Simulation summary

Q: What does r²SCAN give for a Ge vacancy with added H near the interface of pseudomorphic Si0.5Ge0.5 on Si(001) (3.5 Å into the Si0.5Ge0.5 from interface 1) (remark: one site in one model; a nearby site is lower; a lower state of another sort isn't counted; not checked against measurements)?
A: The binding energy (positive if bound) relative to interstitial H 8.1 Å into the Si0.5Ge0.5 (Fermi level at the VBM of Si0.5Ge0.5) is 2.03 eV.